Computed values

1. adsorbed HCHO on Mo(110) (cyclopentadienyl precoverage 2.3 nm⁻²), cell cross-section 1.75 nm^2: r²SCAN+rVV10//rev-vdW-DF2 (remark: the same calculation in rev-vdW-DF2 missed its lab check on clean surfaces) binding energy to the surface (negative if bound) -2.66 eV